First-principles data

Q: What does rev-vdW-DF2 give for an ordered monolayer of the sulfonic acid C4H10O3S (R-SO3H → RSO3* + ½ H2, R = butyl) on Al(111) (clean surface) (4.15 molecules per nm², 2 per cell) (remark: not checked against measurements)?
A: The work function of the uncoated surface is 4.23 eV.